First-principles data

| Formula | Space group | Theory | Reflectance (450 nm) [%] | Reflectance (550 nm) [%] | Reflectance (633 nm) [%] | Reflectance (650 nm) [%] |
|---|---|---|---|---|---|---|
| Ca2Ge2Rh | C2/m | r2SCAN meta-GGA | 43 | 44 | 44 | 43 |